- amorphous InGaZnO4 generated with a cooling rate of 270 K/ps, In atom (bonded to 4 O and 1 H; to 5 O without the defect; 2.06 Å from the defect) at an O vacancy holding one H (charge +1; as H on metal; the missing O was bonded to 2 In and 2 Zn; nearest metals In at 1.9 Å, In at 2.4 Å, Zn at 2.8 Å, Zn at 2.8 Å and Zn at 3.0 Å): HSE06 on r2SCAN geometries (remark: such values missed their lab check, which had only other elements; a learned potential made the glass) ¹¹⁵In C_Q 235 MHz